formula  symmetry  case  method  remark  electron affinity (EA) [eV]  measured
trigonal Sn2CGe  P3m1  (11-20) facet, 3.9 Å film  PBE  -  4.10  -
rhombohedral ordered In0.4Ga0.2Al0.4P  R3m  (11-20) facet, 4.0 Å film  HSE06+D3(BJ)  -  3.40  -
monoclinic GaAlO3  -  (100) facet, 5.8 Å film  LDA  -  4.12  -
Pt3Se4S2  R3  sheet, 2 layers  LDA  doubtful  4.59  -
orthorhombic ordered Sc0.5Al0.5N  Pmmn  (010) facet, 6.5 Å film  r²SCAN  -  2.45  -
monoclinic ordered SnS1.5Se0.5  P2_1/m  two-dimensional crystal, 1 layer  r²SCAN+D3(BJ)  -  5.15  -
monoclinic dilithium carbonate  -  (001) facet, 11.5 Å film  r²SCAN  -  0.66  -
rhombohedral SrPbF4  R-3m  (11-20) facet, 4.2 Å film  HSE06@PBE  -  1.32  -
gallium monophosphide  -  (110) facet, 15.6 Å film  HSE06@PBE  -  3.92  electron affinity 3.45 eV (single crystal, (110) face, cleaved surface, approximate preliminary value, photoemission)
trigonal MoSeTe  P-3m1  two-dimensional crystal, 2 layers  rev-vdW-DF2  -  4.64  -
rhombohedral CuAgBr2  R3m  (11-20) facet, 4.1 Å film  PBE+D3(BJ)  -  3.59  -
ScSbSeTe2  Cm  sheet, 1 layer  LDA  -  4.82  -
aluminium nitride  -  (11-20) facet, 7.8 Å film  revPBE  -  2.71  AlN (P63mc): electron affinity 1.9 eV
rhombohedral Ba2OS  R-3m  (11-20) facet, 8.3 Å film  optB86b-vdW  -  1.98  -
VMo2ReS8  -  sheet  r²SCAN  -  4.53  -
tetragonal germanium  I4/mmm  (101) facet, 10.3 Å film, hydrogen-capped  r²SCAN  -  3.68  -